Within r2SCAN+rVV10, KGeAs (P3m1, #156) is found to have an inverse effective dielectric constant (1/ε∞ − 1/ε_0) for carrier cooling of 0.0233.
Within HSE, high-temperature monoclinic bismuth(III) phosphate is found to have a calculated minimum direct band gap of 5.55 eV.
thallium bismuth diselenide (TlBiSe2) (R-3m, #166) was studied in r2SCAN+rVV10 (remark: without LO-TO splitting), where its maximum zone-center phonon frequency (no LO-TO splitting) equals 150 cm^-1.
Within r2SCAN+rVV10, RbAu2 (P6/mmm) is found to have a magnetization M of 0.00 μB/atom.
Within r2SCAN+rVV10, aluminum orthovanadate (AlVO4) (Pc, #7) is found to have a formation energy from the elements of -2.83 eV per atom.
The (112) surface of CaPd2Si2 (I4/mmm, #139) was studied in r²SCAN, where its surface energy σ equals 1.16 J/m^2.
Within r²SCAN, Y2CuGa3 (P3m1, #156) is found to have a D_calc of 6.31 g cm⁻³, an E_hull (compound itself excluded from the hull) of 1 meV/atom, a cohesive energy Ec of 4.12 eV per atom and a total density of states (TDOS) at EF of 0.20 per eV per atom.
K4Po3 (R-3m, #166) (start: r²SCAN) was studied in GW (G0W0 from r2SCAN), where its calculated bandgap equals 2.19 eV.
Within r²SCAN, lanthanum oxide fluoride (LaOF) (P-43m, #215) is found to have a magnetization M of 0.00 μB/atom.
Within LDA against the same mixture, NbBe2B2 (I4/mmm, #139) (compare: mixture) is found to have an energy above the competing phase assemblage in the local-density approximation of 7 meV/atom.
SrZnVN3 (Cc, #9) was studied in an optimally tuned hybrid (PBE-based), where its tuned SR EXX fraction equals 12.3 % and its spread of the Wannier function used for tuning equals 1.98 Å².
CsBiGe2O6 (Pm, #6) was studied in r²SCAN, where its static k value equals 9.1.
Within HSE, Mg2GaTe2I3 (P3m1, #156) is found to have a calculated bandgap of 1.36 eV.
NbS3 (P21/m) was studied in r2SCAN+rVV10, where its formation energy from the elements equals -0.93 eV per atom.
Within r2SCAN with independent particles and HSE06's gap, where absorption reaches 1 per μm, NaNbI2Cl6 (P-1, #2) (gap: HSE06, wavelength: 620, thickness: 500) is found to have an optical absorption edge taken at α = 1 μm⁻¹ of 1.80 eV.
K2MoAs2 (R-3, #148) was studied in r²SCAN, where its formation energy from the elements equals -0.28 eV per atom.